Y₂ScPtAu₂In₃ (No. 38); DFT (r2SCAN); nearest-neighbour bond length d(Pt–In): 2.74 Å; nearest-neighbour bond length d(Au–In): 2.83 Å; nearest-neighbour bond length d(Sc–Au): 2.98 Å; nearest-neighbour bond length d(Y–Au): 3.05 Å
SrMnIrAs2 (I-4m2); DFT (r2SCAN); nearest-neighbour bond length d(Ir–As): 2.49 Å; nearest-neighbour bond length d(Mn–As): 2.49 Å; nearest-neighbour bond length d(Sr–As): 3.28 Å
RuP2O7 (P-1); r²SCAN shifted to the HSE06 gap; principal refractive index at 589 nm (40° from b): 1.93; n at 589 nm along the indicatrix axis 21° from the crystallographic c axis: 2.05; real part of the refractive index at 589 nm with the electric field 28° off the a axis: 2.14
Cs₂LiPS₄ (No. 70); r²SCAN+rVV10; abs(CQ) for S: 31.8 MHz; highest S NQR frequency: 15.9 MHz
K2ZnSi4O10 (P212121); DFT (r2SCAN); energy separation between the two highest valence bands: 0.00 eV
ordered CaGa₀.₇₅Al₀.₂₅ (No. 25); DFT (r2SCAN); bulk elastic modulus: 37 GPa
Ca₃GeN₃ (No. 148); DFT (r2SCAN); C15: -5.3 GPa
Ti2TaB6 (P6/mmm); DFT (r2SCAN); V/N: 9 A^3/atom
CaMg₄Cu₂ (No. 65); DFT (r2SCAN); real part of the dielectric function at 633 nm: -17; imaginary part of the dielectric function at 633 nm: 8.2
CeGa6 (P4/nbm); DFT (r2SCAN); total magnetic moment per atom: 0.0 μ_B/atom
SrLa₂Se₄ (No. 122); r²SCAN+rVV10; pressure coefficient of the band gap dE_g/dP: -20.0 meV/GPa; computed band gap volume deformation potential: 1.23 eV; computed rate of change of the minimum vertical gap with the natural logarithm of volume: 1.23 eV; bulk modulus under hydrostatic loading: 61.5 GPa
Ba2Pt4AgSn3 (P-4m2); DFT (r2SCAN); per-atom electron population of the occupied Ba(5p) states: 6.0; occupied Ba 5p band centre relative to EF: -13.41 eV; per-atom electron population of the occupied Pt(5d) states: 9.2; occupied Pt 5d band centre relative to EF: -3.03 eV; per-atom electron population of the occupied Ag(4d) states: 9.9; occupied Ag 4d band centre relative to EF: -4.53 eV